First-principles data

- ordered Ta0.5Nb0.5N (space group P-3m1, #164): SevenNet-0 (machine-learned potential) average volume per atom 10.8 A^3/atom
- YAlN2 (space group P3m1): HSE06@PBE calculated bandgap energy 2.90 eV
- InSe, two-dimensional (2D) nanosheet, untwisted bilayer, Se facing a hollow of the other layer: PBE+D3(BJ) electron affinity 4.58 eV
- CoPdNi (space group P3m1): DFT (LDA) calculated bandgap energy 0.00 eV
- ZnCdAsI (space group R3m, #160): DFT-PBEsol lattice parameter along the a axis 4.430 Å, lattice parameter c 21.39 Å, ρ_calc 5.204 g/cm³, ⟨dNN⟩ 2.525 Å, average distance between each Zn atom and its closest neighbour 2.337 Å
- SnZrS4 (space group Cmmm, #65): DFT-PBE (remark: doubtful: it includes the strain energy of another functional's geometry) formation enthalpy -0.81 eV atom⁻¹
- Y3SiGeF (space group P-4m2), 2 + 2 superlattice: PET-MAD-S 1.6 (machine-learned potential) Voigt–Reuss–Hill shear modulus 15.55 GPa, Young's modulus (Voigt–Reuss–Hill average) 43.39 GPa, second-order elastic constant C11 92.87 GPa, second-order elastic constant C12 51.94 GPa, second-order elastic constant C13 59.72 GPa, second-order elastic constant C33 96.13 GPa
- SnBiSbTe4, sheet, two layers, parallel, Te over Bi: r2SCAN+rVV10 (remark: doubtful) electron affinity 4.46 eV